Ni(CH3C(CH2)CH3) adsorbed on Al-terminated NiAl(100) | RPBE//rev-vdW-DF2 (remark: the same calculation in rev-vdW-DF2 missed its lab check) | ΔE_f (vs. Ni(s), CH4(g), H2(g)) 2.56 eV
formation of Ir(CH2CHCH2)(CO)2* and CO* from Ir(CH2CHCH2)(CO)3* on iridium (111) precovered with CH2CHCH2 at an areal density of 3.1 × 10¹⁴ cm⁻², slab cell with a surface area of 1.61 nm² | r²SCAN+rVV10//rev-vdW-DF2 (remark: the same calculation in rev-vdW-DF2 missed its lab check on clean surfaces' barriers; the clean surface's value is doubtful; it binds differently on the clean surface) | transition-state destabilisation relative to the clean surface, both energies referenced to the gas (positive = less stable) 0.88 eV
second intermediate in the aqueous cleavage of the Si-O bond of Si(OH)F2-OH by H2F3⁻, 3 further explicit waters, etchant at 1 mol/L, associative path; at this point: adduct | B3LYP-D4/C-PCM | Si–O(leaving group) distance 1.855 Å
Ru(C6H6)(chd) adsorbed on Al-terminated RuAl(100) precovered with 4.3 C2H5 per nm², 1.61 nm² cell, chd: 1,3-cyclohexadiene | rev-vdW-DF2 (remark: this method missed its lab check on clean surfaces) | energy of adsorption (negative = exothermic) -0.52 eV | ΔΔE_ads vs. clean surface (positive = weaker binding) 0.11 eV
gaseous Rh(PF3)2, name: bis(trifluorophosphine)rhodium | binary-encounter-Bethe (BEB) theory on G0W0 levels//ωB97X-D3(BJ) (remark: not checked against measurements) | σ_max (total electron-impact ionization) 18.8 Å² | electron energy at the peak of the ionisation cross section 97 eV
bare TiN(100), C atom (in C11H10Co2O5; bonded to O and Co; one of 4 alike) of the adsorbed product of the step CCTBA → CO* + C11H10Co2O5* (CCTBA dissociates at its Co-C bond), coverage 0.86 per nm² | RPBE ΔSCF on r²SCAN+rVV10 geometries (remark: its lab check passed, but had no case like this; the product may have lower forms) | C 1s core-level binding energy relative to E_F (calibrated against one experimental peak) 285.87 eV
Ni2Al3 [#164], isolated [2-1-10] nanowire with a diameter of 1.15 nm, made, wire stoichiometry Al19Ni12, 31 atoms in the 1D unit cell | PBEsol on rescaled r²SCAN geometries (remark: this method missed its lab check on elements' work functions) | work function Φ 4.22 eV
nickel (Ni) [#225], isolated 0.69 nm thick (100) slab, 4-monolayer film, J ∥ [011], 300 K | RPBE on rescaled PBEsol geometries (remark: not checked against measurements) | Sharvin conductance per unit width 14.6 G₀/nm | ballistic conductance normalised to cross-sectional area 1.59 ×10¹⁵ S/m² | conductance per unit cross section relative to bulk in the ballistic limit 0.912 | bulk-normalized conductivity (CRTA, same τ as bulk) 0.863 | majority-spin fraction of the ballistic conductance 32 %
clean (10-10)-oriented GaN surface, surface N atom (bonded to 3 Ga, and to C of the adsorbate; level with the adsorbate-free surface's top heavy atom; one of 2 alike) beside intact adsorbed hexafluorobutadiene, adsorption density 1.01 nm⁻² | r²SCAN+rVV10 | smallest bond length d(N–Ga) 1.92 Å | longest N–Ga bond length 2.08 Å | N–C bond length to the adsorbate 1.43 Å
a-InGaZnO (In:Ga:Zn = 3:2:1), In atom (bonded to 5 O; 3.74 Å from the defect) at an O vacancy (charge 0; the missing O was bonded to 3 In and 1 Ga; nearest metals In at 1.9 Å, In at 2.1 Å, In at 2.4 Å, Ga at 2.4 Å and Ga at 3.7 Å) | LAK on r²SCAN geometries (remark: such values missed their lab check, which had only other elements; a learned potential made the glass; it may ionize in a larger cell; the sign means little, as η is near 1) | C_Q(¹¹⁵In) -181 MHz
amorphous InZnO_x (In/Zn = 5/1), In atom (bonded to 5 O; to 6 O without the defect; 3.64 Å from the defect) at interstitial H (charge -1; as a hydroxyl; nearest metals In at 2.6 Å, In at 2.7 Å, In at 2.7 Å, In at 3.0 Å and In at 3.1 Å) | DFT-r2SCAN (remark: such values missed their lab check, which had only other elements; a learned potential made the glass; it may ionize in a larger cell; metals trap two of the electrons, and in HSE06 such forms are almost never as stable as charge +1; includes a lasting rearrangement of the glass) | C_Q(¹¹⁵In) 192 MHz | quadrupolar asymmetry 0.47
free-standing (001) slab of monoclinic (P21/c) ZrO2 with 6 cation layers, 1 Sn_Zr in a bare 2×1 cell of 54 Å², dopants in the first cation layer | r²SCAN+rVV10 (remark: not checked against measurements; the k-mesh can miss a band edge) | IP (surface near the dopants) 8.30 eV | ionization potential on the side away from the dopants 8.03 eV | electron affinity χ on the dopant side 4.63 eV | electron affinity χ on the far side of the film 4.36 eV | calculated E_g (counting any surface states) 3.67 eV
amorphous InGaZnO4 with 6.9 OH/nm², band of the skeletal bend at Ga bonded to five O (mixed with the bend of OH bonded to Ga and In; Ga-O stretch of O bonded to two Ga and Zn; one mode per cell) at the reacting site after the step O-GaMe2* + H2O → O-GaMe(OH)* + CH4 (earlier: GaMe3 binds at O-H and loses Me as CH4), 1.2 nm² per periodic cell | r²SCAN+rVV10 (remark: not checked against measurements; one small patch, and a learned potential made the glass; the product may have lower forms) | I_IR per cell (E ⊥ surface) 48 km/mol
alpha-gallium sesquioxide [#167], Mn in an interstitial position | DFT-r2SCAN (remark: this charge state isn't settled) | nearest-neighbour distance d_NN of Mn (neighbour: O), charge +3 1.94 Å
fluorinated monoclinic HfO2(001), with 7.6 bridging F per nm², C atom (bonded to 2 O and C) of intact adsorbed acetic acid, coverage 0.95 per nm² | PBEsol ΔSCF on r²SCAN+rVV10 geometries (remark: its lab check passed, but had no case like this; one of several forms of this termination; the surface is metastable, as it has a lower form; less sure, as electrons probably drifted into a level that the hole pulls down) | C 1s core ionization energy (relative to the vacuum level of the surface with no adsorbate, calibrated using one experimental peak) 295.07 eV
pristine Cu(110) after an uptake of 5.6 Cl atoms nm⁻², recoil ejection of Cl from the surface, Cl recoil perpendicular to and away from the surface, outermost site, 2 Cl–Cu surface bonds, cell area 0.72 nm², 0 K | r²SCAN molecular dynamics (remark: this method missed its lab check on differences between elements' cohesive energies) | recoil energy at the ejection threshold 3.91 eV | threshold recoil energy normalized to the frozen-atom removal energy 1.07
β-PbF2(111) surface, reaction Pb* + 2 F* + PMe3(g) → Pb vacancy + PbF2(PMe3)(g) at a top Pb atom (originally bonded to 7 F), 1.35 nm² slab cell | HSE06-D3(BJ)//r²SCAN+rVV10 (remark: not checked against measurements; the vacancy's form may be peculiar to r2SCAN+rVV10) | overall energy of reaction per atom etched 2.19 eV
alpha-quartz SiO2 [P3221], F on O's site next to Mg on Si's site, net spin 1 μB at charge +2 and 0 μB at charge +1 | DFT-HSE06 (remark: it has rearranged away from the named sites; such values missed their lab check) | effective vibrational energy ħΩ of the charge +2 state along the +2/+1 configuration coordinate 37 meV | Franck–Condon energy E_FC in final charge state +1, from the ground-state geometry of initial charge state +2 1.65 eV | S_HR in charge state +1, from the geometry of charge state +2 32 | effective vibrational energy ħΩ of the charge +1 state along the +2/+1 configuration coordinate 44 meV | 0 K emission peak width (FWHM) for capture of a CBM electron by the +2 charge state 0.73 eV
a-InGaZnO (In:Ga:Zn = 5:1:6), Zn atom (bonded to 3 O; to 4 O without the defect; 1.85 Å from the defect) at an O vacancy with one H 2.7 Å away (charge -1; as H on metal; the missing O was bonded to 2 In and 2 Zn; the metals nearest to the vacant site are In at 1.7 Å, Zn at 1.9 Å, In at 2.0 Å, Zn at 2.7 Å and Ga at 3.6 Å) | DFT-r2SCAN (remark: such values missed their lab check; a learned potential made the glass; it may ionize in a larger cell; metals trap two of the electrons, and in HSE06 such forms are almost never as stable as charge +1) | electric quadrupole interaction constant C_Q(⁶⁷Zn) -19.7 MHz | quadrupolar asymmetry 0.89
Zr(C2H4)I3* → ZrI3* + C2H4* on D0₂₃ ZrAl3(110) (Al-terminated) | harmonic transition-state theory on RPBE//rev-vdW-DF2 (remark: no saddle was found on the path) | 200 °C forward rate constant, log10(k/s⁻¹) 8.7 | 300 °C forward rate constant, log10(k/s⁻¹) 9.6 | 400 °C forward rate constant, log10(k/s⁻¹) 10.3 | log10 of the backward rate constant in site⁻¹ s⁻¹ at 300 °C and unit coverages 9.6
Ru(0001) with 0.25 ML of O in hcp hollows, (2×2), band of the bend of CH bonded to two C and Pt (the 6th highest in wavenumber of 7 such; 2 modes per cell) at the reacting site after the step Pt(MeCp)Me3 → Pt(MeCp)Me2* + Me*, 1.0 nm² per periodic cell | DFT-PBEsol (remark: such values missed their lab check in r2SCAN+rVV10; the product may have lower forms) | harmonic vibrational frequency (intensity-weighted average) 868 cm-1
InAlP2(P-4m2):Se_P 3.12%, 6.8×10²⁰ cm⁻³, neutral dopants arranged periodically in an ordered alloy, cell fixed to the undoped r2SCAN cell | DFT-r2SCAN (remark: not checked against measurements; rough, as the carriers share unlike valleys) | direction-averaged linear strain of the lattice at zero stress 0.111 % | relative c-axis expansion expected on cell optimization 0.428 % | lattice strain perpendicular to the c axis upon cell relaxation -0.047 % | dopant lattice expansion coefficient β = (Δa/a)/N 1.64 Å3 | calculated bandgap shift caused solely by the dopants' lattice strain -0.011 eV
bulk CoCl2 [R-3m], etch reaction CoCl2(s) + 2 Hdmae(g) → Co(dmae)2(g) + 2 HCl(g) (dmae = 2-dimethylaminoethoxide) | rev-vdW-DF2//r²SCAN+rVV10 (remark: only r2SCAN+rVV10 has a lab check's verdict) | overall energy of reaction per atom etched 1.24 eV
a-InGaZnO (In:Ga:Zn = 3:1:1), O atom (bonded to 3 In; 1.72 Å from the defect) at interstitial H (charge +1; as a hydroxyl; nearest metals In at 2.3 Å, In at 2.6 Å, In at 2.7 Å, In at 2.9 Å and In at 3.3 Å) | LAK on r²SCAN geometries (remark: such values missed their lab check; a learned potential made the glass; includes a lasting rearrangement of the glass) | ¹⁷O C_Q 3.73 MHz
MoO2F2(a) → MoO2F(a) + F(a) on the Mo(110) surface with a preadsorbed boron density of 23.2 atoms/nm², slab cell with a surface area of 1.12 nm² | rev-vdW-DF2 (remark: this method missed its lab check on clean surfaces' barriers; the barrier may be far too high, as the path may not begin at the reactant's lowest pose; the barrier may be far too high, as the top wasn't joined to the reactant; no saddle, as the path falls straight to the products) | forward barrier on the proposed reaction coordinate, measured from the adsorbed reactant 0.34 eV | apparent barrier along the proposed path, referenced to the gas-phase reactant -1.49 eV
F out-diffusion at the Rh(100) surface, 1.7 F·nm⁻², most stable 2.15–4.3 Å subsurface site → most stable surface site | r²SCAN+rVV10 + harmonic transition-state theory on rescaled rev-vdW-DF2 geometries and vibrations (remark: not checked against measurements; the saddle leads to a state with a displaced host atom) | lg(k/s⁻¹) at 200 °C 12.9 | lg(k/s⁻¹) at 300 °C 12.9 | lg(k/s⁻¹) at 400 °C 13.0
Si,Sn-codoped polar orthorhombic HfO2 (Pca2₁) with 3.12% Si and 3.12% Sn on the cation sites, all stresses relaxed to zero, one SQS model Hf30SiSnO64, homogeneous (not domain-wall) switching with polar and spacer layers swapped | HSE06 on r²SCAN+rVV10 geometries (remark: another path to the same state is lower) | calculated E_g (at the transition state) 6.16 eV
hydrogen at an interstitial site near the junction of orthorhombic-phase Hf0.5Zr0.5O2(100) and amorphous SiO2, 6.2 Å on the Hf0.5Zr0.5O2 (orthorhombic) side of interface 2, bonded to 1 oxygen at charge +1 but to 1 hafnium and 1 zirconium at charge -1 | TASK (remark: one site in one model; a metastable level in HSE06; the H stays a proton, with its electrons on the stack's own atoms; the same calculation in HSE06 missed its lab check) | E(0/-1) − E_v, orthorhombic Hf0.5Zr0.5O2 1.93 eV
bixbyite In2O3 [Ia-3], Ca on In's site, C2-symmetric In site, charge +1, no free-carrier scattering | r²SCAN + T-matrix and Boltzmann transport (remark: this method missed its lab check on dopants that give free carriers; the defect's scattering is probably a little low) | threshold defect concentration (10% decrease in lattice thermal conductivity κ_lat, 300 K) 4.6e+19 per cm³ | threshold defect concentration (50% decrease in lattice thermal conductivity κ_lat, 300 K) 7.6e+20 per cm³
a-HfO2 on a-Al2O3, O atom (bonded to 4 Hf at 2.13 to 2.30 Å; 3.4 Å from the defect's centre; 1.4 Å into the amorphous HfO2 from the interface) at interstitial H (charge +1; 1.9 Å into the amorphous HfO2 from the interface) in a stack | r²SCAN ΔSCF on HSE06 geometries (remark: atoms' shifts narrowly missed their lab check; one small model of the interface; includes a wider rearrangement of the stack) | ΔBE(O 1s) vs. the interior mean of defect-free amorphous HfO2 0.89 eV
Si dangling bond (backed by three C) with B in place of the Si near the interface of nitrided SiO2 on the polar faces of 4H-SiC, 0.7 Å into 4H-SiC from interface 1, Si face (0001) of 4H-SiC against nitrided SiO2 | DFT-HSE06 (remark: one site in one model; shallow levels aren't counted) | q (stable for all E_F in the 4H-SiC gap) 0.00 e
gas-phase reaction Mo(CH3O)F5 + CH3OH → Mo(CH3O)2F4 + HF | r²SCAN-D4//ωB97X-D3(BJ) (remark: the same calculation in ωB97M-V missed its lab check on activation energies) | activation enthalpy ΔH‡ at 298 K for the singlet pathway from isolated reactants 26.1 kJ/mol